[hybrid DFT (HSE06)] Rb₂Na₃IO₆ (C2/m): calculated minimum vertical gap between the valence and conduction bands = 4.12 eV, bandgap calculated with spin–orbit coupling (SOC) = 3.97 eV, calculated SOC-corrected minimum direct gap = 4.12 eV
[hybrid DFT (HSE06)] strontium zinc platinum oxide (Sr₂ZnPtO₆) (C2/m): calculated minimum vertical gap between the valence and conduction bands = 0.68 eV
[hybrid DFT (HSE06)] promethium cobalt hydride (PmCoH₆) (R3̄m) (remark: 4f levels left out): calculated minimum vertical gap between the valence and conduction bands = 3.54 eV
[hybrid DFT (HSE06)] CuInTeO₆ (P4₂nm): calculated minimum vertical gap between the valence and conduction bands = 2.17 eV, bandgap calculated with spin–orbit coupling (SOC) = 1.98 eV
[hybrid DFT (HSE06)] lithium strontium tantalum nitride (Li₃Sr₂TaN₄) (Pnnm): calculated minimum vertical gap between the valence and conduction bands = 3.16 eV, bandgap calculated with spin–orbit coupling (SOC) = 3.16 eV, calculated SOC-corrected minimum direct gap = 3.16 eV
[r²SCAN+rVV10] Rb2Ca3Br8 (C2/m): calculated minimum vertical gap between the valence and conduction bands = 5.23 eV
[r²SCAN+U] Ag₃Mn(PO₄)₂ (P1̄): calculated minimum vertical gap between the valence and conduction bands = 1.25 eV
[hybrid DFT (HSE06)] α-zinc pyrovanadate: calculated minimum vertical gap between the valence and conduction bands = 4.15 eV, bandgap calculated with spin–orbit coupling (SOC) = 4.04 eV
[hybrid DFT (HSE06)] neodymium molybdenum nitride (Nd₂MoN₄) (Fddd) (remark: 4f levels left out): calculated minimum vertical gap between the valence and conduction bands = 2.08 eV
[hybrid DFT (HSE06)] cesium vanadium fluoride (Cs₃VF₈) (P6₃mc): calculated minimum vertical gap between the valence and conduction bands = 1.71 eV, bandgap calculated with spin–orbit coupling (SOC) = 1.68 eV
[GW (G0W0 from r²SCAN)] strontium peroxide (I4/mmm): calculated minimum vertical gap between the valence and conduction bands = 5.92 eV, spectral weight of the quasiparticle peak at the VBM = 0.79, spectral weight of the quasiparticle peak at the CBM = 0.87, bandgap calculated with spin–orbit coupling (SOC) = 5.91 eV, calculated SOC-corrected minimum direct gap = 5.91 eV
[hybrid DFT (HSE06)] K₂Cd(TeO₃)₂ (R3̄m): calculated minimum vertical gap between the valence and conduction bands = 4.82 eV, bandgap calculated with spin–orbit coupling (SOC) = 4.81 eV, calculated SOC-corrected minimum direct gap = 4.81 eV